Simulation summary

DFT-r2SCAN gives Np1 Pd2 Si2(101) surface (I4/mmm, tetragonal) (a half-occupied layer of Np termination above Pd) a surface energy σ of 1.6 J m-2.

DFT-r2SCAN gives As1 Mn1 S1(110) surface (Pmn2_1, orthorhombic) (AsS termination above Mn) a work function of 4.6 eV.